formula, space group, system, method, remark, result
TaNb6In(100), Pm-3, -, r²SCAN, -, γ_surf 2.31 J/m²
CsFe4As2, R-3m, hydrogen interstitial, r²SCAN, -, binding energy of a single interstitial H atom -0.27 eV; ΔV_rel(H_i) 0.3 Å³; net cell magnetic moment change ΔM for one added H atom -0.62 μ_B; net magnetic moment reduction caused by one added H atom 0.62 μ_B
CdAlSbTe(100), Pmn2_1, against: Si, "HSE06, as a correction to r2SCAN+rVV10", -, HSE06-calculated ionization energy (IE) 5.41 eV; E_vac − E_C (HSE06) 3.57 eV
Ta3SI3Br4, P3m1, -, rev-vdW-DF2, -, mean atomic volume 27.6 Å³ per atom
CuCdAlS3, C2221, -, "r2SCAN, without spin-orbit coupling, averaged at 300 K, over all directions", -, ⟨m_h*⟩ 2.49 m0
C54 TiSi2, Fddd, iron interstitial, r²SCAN, -, binding energy of a single interstitial Fe atom -1.60 eV; ΔV_rel(Fe_i) 16.6 Å³; net cell magnetic moment change ΔM for one added Fe atom 0.00 μ_B
rhombohedral CuTi2S4(01-12), -, -, r²SCAN, -, γ_surf 0.52 J/m²
NaTbSe2, R-3m, -, HSE, 4f levels left out, computed band gap 2.63 eV
AgGe2Te3, Immm, neutral germanium vacancy, r2SCAN+rVV10, -, vacancy-induced change in total magnetic moment 0.00 μ_B
KBaBiWO6(111), F-43m, -, r²SCAN, perhaps lowered by a distortion, γ_surf 0.58 J/m²
Zr8N, P-3m1, spin polarization neglected, r²SCAN, -, density 6.42 g/cm³; E_coh 6.04 eV/atom; density of states at the Fermi level 0.629 per eV per atom
Ti4InN2, Cmcm, -, r²SCAN, -, shear modulus 106 GPa; Young's modulus of elasticity 265 GPa